Simulation summary

HSE06 run on V_C near the interface in SiO2/4H-SiC model 3, with SiO2 on both polar faces, 3.8 Å into the 4H-SiC from interface 1, the Si face, (0001), of 4H-SiC against SiO2, at a site bonded to 4 Si (remark: one site in one model; shallow levels aren't counted) finished: stable charge with the Fermi level at the VBM of 4H-SiC = 2 e, stable charge with the Fermi level at the CBM of 4H-SiC = -2 e